{"formula": "gaseous PBr2", "case": "name: phosphorus dibromide", "xc": "r²SCAN-D4//ωB97X-D3(BJ)", "remark": "not checked against measurements", "vertical ionization energy [eV]": 8.55, "adiabatic IE [eV]": 8.47, "EA_vert [eV]": 1.40, "adiabatic electron affinity [eV]": 1.62, "vertical photodetachment energy of the anion [eV]": 1.72}
{"formula": "gaseous AlH(iPr)", "case": "name: hydrido(isopropyl)aluminium", "xc": "binary-encounter-Bethe (BEB) theory on Hartree-Fock orbitals with an ωB97M-V threshold", "remark": "not checked against measurements", "kiz (Maxwellian, Te = 2 eV) [m³/s]": 8.9e-16, "kiz (Maxwellian, Te = 3 eV) [m³/s]": 4.7e-15, "kiz (Maxwellian, Te = 5 eV) [m³/s]": 2.3e-14, "kiz (Maxwellian, Te = 10 eV) [m³/s]": 9.9e-14}
{"formula": "the gas-phase insertion MoF6 + SiCl2 → Mo(SiCl2F)F5", "xc": "ωB97X-D3(BJ)", "Mo–F interatomic distance for the bond that reacts in the first reactant [Å]": 1.82, "Mo–F Mayer bond order in the first reactant (reacting bond)": 0.97, "Hirshfeld charge of Mo in the first reactant [e]": 1.15}
{"formula": "gaseous Au(PF3)", "case": "name: (trifluorophosphine)gold", "xc": "ωB97M-V without VV10//ωB97X-D3(BJ)", "permanent dipole moment (PDM) [D]": 1.49}